tetragonal Rb6Mn2CrCl12 [I4/mmm, tetragonal] by r2SCAN+U+rVV10 → Cr quadrupolar coupling constant C_Q (absolute value) 18.3 MHz, highest Cr NQR frequency 9.16 MHz
cubic Mo3RhN [Pm-3m, cubic] by r²SCAN → V/N 13 Å³/atom
rhombohedral BaGa2I6 [R3, rhombohedral] by r2SCAN+rVV10 → 5p orbital population per Ba atom (occupied states) 6.0, VBM-referenced center of mass of the occupied Ba 5p partial DOS -12.72 eV, 4s orbital population per Ga atom (occupied states) 1.1, VBM-referenced center of mass of the occupied Ga 4s partial DOS -6.21 eV, 4p orbital population per Ga atom (occupied states) 1.8, 5p orbital population per I atom (occupied states) 5.3
orthorhombic Ba2Pd5Ga4 [Fmmm, orthorhombic] by r²SCAN → distance between the nearest palladium and gallium atoms 2.53 Å, distance between the nearest barium and gallium atoms 3.38 Å
SrPt4In6 [I-42m] by r²SCAN → imaginary dielectric function ε_2 (interband only) at 0.5 eV 14, imaginary dielectric function ε_2 (interband only) at 0.75 eV 11, imaginary dielectric function ε_2 (interband only) at 1 eV 9.7, imaginary dielectric function ε_2 (interband only) at 1.25 eV 9.5, imaginary dielectric function ε_2 (interband only) at 1.5 eV 17, imaginary dielectric function ε_2 (interband only) at 2 eV 20
tetragonal ScHf5Si4 [P4/m, tetragonal] by r²SCAN → total spin magnetic moment with spin-orbit coupling 0.28 μB per formula unit
orthorhombic SrPdIn2 [Cmcm, orthorhombic] by r²SCAN → V/N 25 Å³/atom
monoclinic LiEu2Fe2N3 [C2/c, monoclinic] by r²SCAN → magnetic polarization J 1.43 T, spin polarisation P(E_F) 100 %
β-BiBO [P21/c, monoclinic] by r²SCAN → C44 69.5 GPa, C55 62.9 GPa, C66 45.1 GPa, C15 3.5 GPa, C25 7.5 GPa, C35 -26.9 GPa
tetragonal Li2AgSbS4 [I-4, tetragonal] by r²SCAN → V/N 23 Å³/atom
orthorhombic Sc3NiIr [Pmmn, orthorhombic] by r²SCAN → total DOS at the Fermi energy calculated with SOC 0.93 per eV per atom, cohesive energy with SOC 5.22 eV per atom
tetragonal Fr2SnCl4 [I4/mmm, tetragonal] by r2SCAN+rVV10 shifted to the HSE06 gap → theoretical E_onset − E_g 0.00 eV, direct optical absorption onset E_onset at 10 μm⁻¹ 2.22 eV, direct contribution to the absorption coefficient at 589 nm 6.9 per μm, photovoltaic efficiency limit of a 0.5 μm film from direct optical transitions 22.0 %